Si vacancy near the SiO₂ interface with fully relaxed (001)-oriented Si₀.₅Ge₀.₅, at a depth of 3.3 Å in the Si₀.₅Ge₀.₅ from interface 2, with 2 Ge + 2 Si as nearest neighbors / hybrid DFT (HSE06) (remark: one site in one model; a nearby site is lower; a lower state of another sort isn't counted; includes a wider rearrangement of the stack; this method missed its lab check; includes rebonding) / position of the vertical -1 → 0 level above the top of the valence band of Si₀.₅Ge₀.₅: 0.11 eV / reorganization energy in the final charge state, q = -1 → 0: 0.27 eV / configuration coordinate displacement ΔQ for the 0/-1 transition: 22.4 amu^½ Å
hydroxylated monoclinic ZrO2(001), with 7.5 bridging OH per nm², reaction O-H* + O-Hf(C5H5)(NMe2)2* → (O)2Hf(C5H5)(NMe2)* + HNMe2 (later ligand exchange; following O-H* + HfCp(NMe2)3 → O-Hf(C5H5)(NMe2)2* + HNMe2; the grafted Hf is bonded to two O and one OH of the surface), 1.07 nm² cell / ωB97M-V//r2SCAN+rVV10 (remark: r2SCAN+rVV10 missed its lab check on barriers; the path ends above the lowest product, and the step's own rise may be far lower) / overall reaction barrier, maximum energy rise from any state to a subsequent state, including product desorption: 1.06 eV
ordered Hf₀.₅Zr₀.₅O₂ (space group Pc), complex of a C-on-O substitution and interstitial H (C(O)–Hᵢ), O position, neighbour shell 2 Hf + 1 Zr averaging 2.11 Å, spin moment 1 μB at q = +2, 0 μB at q = +1, metastable at q = +1 / hybrid DFT (HSE06) (remark: it has rearranged away from the named sites; one charge is never the lowest (negative U); such barriers missed their lab check, and real ones can be far lower) / classical barrier for electron capture at charge state +2 (configuration-coordinate diagram): 1.22 eV / Marcus barrier for conduction-band electron capture by the +2 charge state: 1.04 eV
perovskite (BaZrO₃)_8 cell with Mg occupying 1 and Ta occupying 2 of the Zr positions, minimum-energy configuration among those sampled, fully optimized, P4/m symmetry, a ≤ b ≤ c in pseudocubic notation / DFT (PBEsol) (remark: not checked against measurements) / lattice parameter a: 4.140 Å / unit-cell edge length b: 4.142 Å / c: 4.142 Å / cell volume divided by the number of formula units: 71.03 Å³ / average bond angle at the anions bridging octahedra: 175.3 deg
an O vacancy with added SH near the interface of amorphous Al2O3 on amorphous InGaZnO4, 0.6 Å into the amorphous Al2O3 from interface 1 / HISS (remark: one site in one model; the passivant doesn't stay bonded at the defect; the defect moves or rebonds away from this site; includes a wider rearrangement of the stack; its depth differs with its charge; the same calculation in HSE06 missed its lab check) / defect level (+5/+3) above EV of a-InGaZnO₄: 1.67 eV
MoBr* → Mo* + Br* on Mo(111) / optB88-vdW//rev-vdW-DF2 (remark: this method puts whole depositions too far uphill) / ΔrE for separately adsorbed species: 0.03 eV
bare anatase TiO2(101), N atom (in C2H6N; bonded to 2 C, and to Ti of the surface) of the adsorbed product of the step Ta(NMe2)5 → Ta(NMe2)4* + NMe2*, coverage 0.86 per nm² / r2SCAN ΔSCF on r2SCAN+rVV10 geometries (remark: its lab check passed, but had no case like this; the product may have lower forms) / binding energy Eb of the nitrogen 1s level with respect to the vacuum level of the surface without adsorbates (calibrated to one measured line): 402.97 eV
Wulff-shaped particle of θ (C2/m) Al2O3, at a water chemical potential of -1.5 eV relative to the isolated molecule at 0 K, considering bulk and surface energies only / r2SCAN+rVV10 (remark: this method missed its lab check) / equivalent sphere diameter below which it is more stable than the α (corundum, R-3c) phase (at that phase's density): 3.5 nm
clean NiAl(110) surface, Cl atom (bonded to W, and to Al of the surface; Cl-W 2.72 Å, Cl-surface Al 2.27 Å) of intact adsorbed WOCl4, θ = 1.08 nm⁻² / RPBE ΔSCF on r2SCAN+rVV10 geometries (remark: its lab check passed, but had no case like this; partly dissociated, with a bond stretched by over 18%) / Cl 2p3/2 BE (vs. EF, one-point calibration to experiment): 198.39 eV
an extra O atom in amorphous Ti47N33O20, in one cell, at the most stable site, with nearby atoms Ti 1.88, Ti 1.92, Ti 2.02, Ti 2.09 Å away / DFT (r2SCAN) (remark: a learned potential made the glass) / Bader effective charge of O: -1.27 e / approx. partial volume V_O: 8.5 Å³ / maximum host-atom displacement (N atom): 0.39 Å
the reaction AlF3* → AlF2* + F* on Al/Ru-terminated RuAl(110) / r2SCAN+rVV10//rev-vdW-DF2 (remark: this method puts whole depositions too far uphill; the slab's lower magnetic state isn't used) / ΔrE for separately adsorbed species: 0.55 eV
bare α-quartz SiO2(0001), closed by siloxane bridges, N atom (in C2H6N; bonded to 2 C, and to Si of the surface) of the adsorbed product of the step SiMe3(NMe2) → SiMe3* + NMe2*, coverage 0.70 per nm² / PBEsol ΔSCF on r2SCAN+rVV10 geometries (remark: not checked against measurements; the product may have lower forms) / N 1s BE shift referenced to N attached to 2 C and one Si in TMSDMA vapor: 0.40 eV
alpha-Ge, complex of a substitutional Bi atom and a substitutional N atom (BiGe–NGe), experimental lattice constants, q = 0, C_3v point group / DFT (PBEsol) / mean bond length d_N–Ge from the defect N to its 3 nearest Ge atoms (64-atom host supercell, 1×1×1 k-mesh): 1.971 Å
reaction Ni(acac)2(g) + SiH3N(CH3)2(g) → NiSi(s) + 2 Hacac(g) + CH3NCH2(g) + H2(g), Hacac: acetylacetone (enol), acac: acetylacetonate / CCSD(T) with measured sublimation enthalpies and rev-vdW-DF2's formation energy of the solid / reaction enthalpy at 298 K: -0.06 eV
MFM capacitor at V = 0 (film: Pca21 Hf₀.₅Zr₀.₅O₂ (001), both electrodes: TiN (111) with Ti termination), ordered-alloy film 8 cation planes thick, rock-salt TiN strained to match it, abrupt single-domain model, polarization from the cubic fluorite reference, top interface with Al taking the metal sites of the electrode's first plane, P pointing away from the top interface / TASK on r2SCAN+rVV10 geometries (remark: the same calculation in HSE06 missed its lab check; the film became distorted at an interface) / Schottky barrier for electrons ΦBn (P away from the contact): 1.07 eV / φBn at the interface where P points from the film into the electrode: 0.48 eV / φBp at the interface where P points from the electrode into the film: 4.24 eV / hole Schottky barrier height with polarization pointing toward the interface: 4.83 eV
Pca2₁ HfO₂ with 6.25% Sc on cation sites, compensated by vacancies on 1.56% of O sites, in-plane lattice fixed to the polar phase's (001) plane at +3% biaxial strain, most stable orientation of this phase, one Hf₃₀Sc₂O₆₃ special quasirandom structure / DFT (r2SCAN) (remark: not checked against measurements) / shortest lattice parameter of the pseudocubic cell: 4.953 Å / middle pseudocubic lattice parameter: 5.181 Å / pseudocubic long-axis length: 5.397 Å
a-In–Ga–Zn–O with cation ratio In:Ga:Zn = 10:1:1, Zn atom (bonded to 4 O; 3.66 Å from the defect) at an O vacancy holding one H (charge -1; as H on metal; the missing O was bonded to 3 In and 1 Zn; nearest metals In at 2.1 Å, In at 2.1 Å, Zn at 2.2 Å, In at 2.6 Å and Zn at 3.7 Å) / DFT (r2SCAN) (remark: such values missed their lab check; a learned potential made the glass; it may ionize in a larger cell; metals trap two of the electrons, and in HSE06 such forms are almost never as stable as charge +1) / ⁶⁷Zn quadrupolar coupling constant C_Q: 21.0 MHz / quadrupole asymmetry parameter η: 0.68
H_i in a-In-Al-Zn-O (In:Al:Zn = 3:1:2), 154-atom supercell, sample 4, EF at the CBM, referenced to ½H₂ / hybrid DFT (HSE06) (remark: a learned potential made the glass; not checked against measurements) / ΔEf of the most stable configuration among the sites, q = +1: -1.20 eV / minimum E_form over sites (q = -1, non-hydride structures omitted at q = -1): 0.84 eV
HfO₂/SiO₂ on strained Si₀.₇₅Ge₀.₂₅(001) lattice-matched in plane to Si, Si atom (bonded to 3 Si at 2.31 to 2.33 Å and 1 Ge at 2.37 Å; 4.0 Å from the defect's centre; 6.0 Å into the Si0.75Ge0.25 from the Si0.75Ge0.25/SiO2 interface at the channel's upper face) at C on Si's site with added H (charge 0; spin moment 1 μB; 3.1 Å into the Si0.75Ge0.25 from the Si0.75Ge0.25/SiO2 interface at the channel's upper face) in a stack / PBEsol ΔSCF on HSE06 geometries (remark: atoms' shifts narrowly missed their lab check; one small model of the interface; the alloy is an ordered stand-in; the mean of any spin-split line; the frozen core made Si's shifts 12% too large in test molecules) / Si 2p core-level shift relative to the mean binding energy inside defect-free Si₀.₇₅Ge₀.₂₅: -0.16 eV
c-Si, complex of a substitutional N atom and interstitial C (N(Si)–Cᵢ), spin state with total moment 1 μB for defect charge 0 and 0 μB for defect charge -1 / r2SCAN + one-dimensional multiphonon theory with HSE06 coupling (remark: such values missed their lab check badly, and real capture can be far faster) / direct multiphonon electron capture cross-section at 300 K, charge state 0: 1.2e-14 cm²
the aqueous cleavage of the Mo-O bond of MoO2(OH)-OMoO2OH (a cluster model of MoO3) by OH⁻, 1 further explicit water, etchant at 1 mol/L, hydrolysis / r2SCAN-D4/SMD//B3LYP-D4 (remark: this method missed its lab check; the change with temperature is unreliable; the metal has fewer neighbors than in many solids, so may react far more easily than its film; the metal may hold too few waters; with so few waters the barrier may be far off; ωB97M-V's barriers on metals are below measured ones; forms with a further bridge, which can be much lower, were left out) / log10 of the Eyring rate constant per bond (s⁻¹) at 80 °C and 1 M etchant: 10.1
initially bare monoclinic HfO2(-111), after adding 10.7 HF per nm², one impact of a neutral 25 eV Ar atom, normal incidence at 0 K, aimed 0.1 Å off the highest Hf, the path missing an F 1.5 Å above the top by 1.08 Å and a second F 0.9 Å above the top by 1.79 Å / r2SCAN molecular dynamics (remark: the total energy wasn't well conserved; one trajectory, not a mean) / kinetic energy of the retained atoms at the end of the 501 fs run: 5.00 eV / rise in the system's potential energy when the run ends at 501 fs: 9.32 eV / energy transferred to the surrounding solid, modelled by damping, over the full 501 fs trajectory: 7.12 eV
c-In₂O₃, complex of a N-on-O substitution and a Zn-on-In substitution (NO–ZnIn), minimum-energy configuration at every charge state / hybrid DFT (HSE06) (remark: not checked against measurements) / relaxation volume for q = +2, EF at the VBM: 5.3 Å³ / relaxation volume in charge state +2 with the Fermi level at the conduction band minimum: 17.2 Å³
cubic InP (space group F-43m), Si_In at the In core of the Lomer edge dislocation, Burgers vector 1/2⟨110⟩, line along ⟨110⟩, glide plane (001), core structure: 5/7 ring, one defect per 16.7 Å of line / DFT (r2SCAN) (remark: the crystal between the cell's cores is strongly sheared) / shortest interatomic distance from Si in the bulk crystal (charge state +1): 2.31 Å / q_Löwdin(Si), bulk, defect charge +1: 0.48 e